{"formula": "bixbyite In2O3", "sg": "No. 206", "xc": "DD-r²SCANH with spin-orbit coupling", "excess of the smallest direct bandgap over the fundamental bandgap at the DD-r2SCANH level [eV]": 0.00}
{"formula": "AlO(OH)", "sg": "Pmn21", "xc": "DD-r²SCANH", "excess of the smallest direct bandgap over the fundamental bandgap at the DD-r2SCANH level [eV]": 0.00}
{"formula": "zinc-blende BeS", "sg": "No. 216", "xc": "DD-r²SCANH", "excess of the smallest direct bandgap over the fundamental bandgap at the DD-r2SCANH level [eV]": 2.80}
{"formula": "K3SbS4", "sg": "I-43m", "xc": "DD-r²SCANH with spin-orbit coupling", "excess of the smallest direct bandgap over the fundamental bandgap at the DD-r2SCANH level [eV]": 0.07}
{"formula": "defect chalcopyrite Ga2HgS4", "xc": "DD-r²SCANH with spin-orbit coupling", "excess of the smallest direct bandgap over the fundamental bandgap at the DD-r2SCANH level [eV]": 0.00}
{"formula": "SnBeCu2Se4", "sg": "No. 82", "xc": "DD-r²SCANH with spin-orbit coupling", "excess of the smallest direct bandgap over the fundamental bandgap at the DD-r2SCANH level [eV]": 0.00}
{"formula": "Cu2MgSiTe4", "sg": "I-4", "xc": "DD-r²SCANH with spin-orbit coupling", "excess of the smallest direct bandgap over the fundamental bandgap at the DD-r2SCANH level [eV]": 0.18}
{"formula": "zircon-type LuVO4", "sg": "I41/amd", "xc": "DD-r²SCANH with spin-orbit coupling", "excess of the smallest direct bandgap over the fundamental bandgap at the DD-r2SCANH level [eV]": 0.00}
{"formula": "Mg3HgTe4", "sg": "P-43m", "xc": "DD-r²SCANH with spin-orbit coupling", "excess of the smallest direct bandgap over the fundamental bandgap at the DD-r2SCANH level [eV]": 0.00}
{"formula": "CuInSiS4", "sg": "I-4", "xc": "DD-r²SCANH with spin-orbit coupling", "excess of the smallest direct bandgap over the fundamental bandgap at the DD-r2SCANH level [eV]": 0.05}
{"formula": "Nb15MoO40F", "sg": "C2", "xc": "DD-r²SCANH with spin-orbit coupling", "excess of the smallest direct bandgap over the fundamental bandgap at the DD-r2SCANH level [eV]": 0.15}
{"formula": "Cu2CdSiTeS3", "sg": "Pmn21", "xc": "DD-r²SCANH with spin-orbit coupling", "excess of the smallest direct bandgap over the fundamental bandgap at the DD-r2SCANH level [eV]": 0.00}
{"formula": "Nb2SrKO6F", "sg": "No. 71", "xc": "DD-r²SCANH with spin-orbit coupling", "excess of the smallest direct bandgap over the fundamental bandgap at the DD-r2SCANH level [eV]": 0.77}
{"formula": "InScSe3", "sg": "No. 36", "xc": "DD-r²SCANH with spin-orbit coupling", "excess of the smallest direct bandgap over the fundamental bandgap at the DD-r2SCANH level [eV]": 0.50}
{"formula": "TlAsO2", "sg": "Pca21", "xc": "DD-r²SCANH with spin-orbit coupling", "excess of the smallest direct bandgap over the fundamental bandgap at the DD-r2SCANH level [eV]": 0.25}
{"formula": "ZnScGaO4", "sg": "R3m", "xc": "DD-r²SCANH with spin-orbit coupling", "excess of the smallest direct bandgap over the fundamental bandgap at the DD-r2SCANH level [eV]": 0.00}
{"formula": "MgSiAsP", "sg": "No. 24", "xc": "DD-r²SCANH with spin-orbit coupling", "excess of the smallest direct bandgap over the fundamental bandgap at the DD-r2SCANH level [eV]": 0.00}
{"formula": "Nb3NaO8", "sg": "No. 14", "xc": "DD-r²SCANH with spin-orbit coupling", "excess of the smallest direct bandgap over the fundamental bandgap at the DD-r2SCANH level [eV]": 0.00}
{"formula": "RhInO3", "sg": "No. 62", "xc": "DD-r²SCANH with spin-orbit coupling", "excess of the smallest direct bandgap over the fundamental bandgap at the DD-r2SCANH level [eV]": 0.00}
{"formula": "CaAl2O4", "sg": "Fd-3m", "xc": "DD-r²SCANH", "excess of the smallest direct bandgap over the fundamental bandgap at the DD-r2SCANH level [eV]": 0.35}
{"formula": "CaN6", "sg": "No. 70", "xc": "DD-r²SCANH", "excess of the smallest direct bandgap over the fundamental bandgap at the DD-r2SCANH level [eV]": 0.00}
{"formula": "AlGa2N3", "sg": "No. 36", "xc": "DD-r²SCANH with spin-orbit coupling", "excess of the smallest direct bandgap over the fundamental bandgap at the DD-r2SCANH level [eV]": 0.00}
{"formula": "La2Pb4O7", "sg": "No. 2", "xc": "DD-r²SCANH with spin-orbit coupling", "excess of the smallest direct bandgap over the fundamental bandgap at the DD-r2SCANH level [eV]": 0.02}
{"formula": "Tl4As2O7", "sg": "No. 15", "xc": "DD-r²SCANH with spin-orbit coupling", "excess of the smallest direct bandgap over the fundamental bandgap at the DD-r2SCANH level [eV]": 0.31}
{"formula": "CsH3Se2O6", "sg": "No. 1", "xc": "DD-r²SCANH with spin-orbit coupling", "excess of the smallest direct bandgap over the fundamental bandgap at the DD-r2SCANH level [eV]": 0.00}
{"formula": "zinc-blende CdSe", "xc": "DD-r²SCANH with spin-orbit coupling", "excess of the smallest direct bandgap over the fundamental bandgap at the DD-r2SCANH level [eV]": 0.00}
{"formula": "Zn2NI", "sg": "No. 62", "xc": "DD-r²SCANH with spin-orbit coupling", "excess of the smallest direct bandgap over the fundamental bandgap at the DD-r2SCANH level [eV]": 0.06}
{"formula": "In4Cs2O7", "sg": "No. 162", "xc": "DD-r²SCANH with spin-orbit coupling", "excess of the smallest direct bandgap over the fundamental bandgap at the DD-r2SCANH level [eV]": 0.09}
{"formula": "chalcopyrite-type BeSiP2", "xc": "DD-r²SCANH", "excess of the smallest direct bandgap over the fundamental bandgap at the DD-r2SCANH level [eV]": 0.00}
{"formula": "Zn2SrAs2", "sg": "No. 164", "xc": "DD-r²SCANH with spin-orbit coupling", "excess of the smallest direct bandgap over the fundamental bandgap at the DD-r2SCANH level [eV]": 0.00}
{"formula": "zeta-Nb2O5", "xc": "DD-r²SCANH with spin-orbit coupling", "excess of the smallest direct bandgap over the fundamental bandgap at the DD-r2SCANH level [eV]": 0.15}
{"formula": "Rb3TaO8", "sg": "No. 121", "xc": "DD-r²SCANH with spin-orbit coupling", "excess of the smallest direct bandgap over the fundamental bandgap at the DD-r2SCANH level [eV]": 0.16}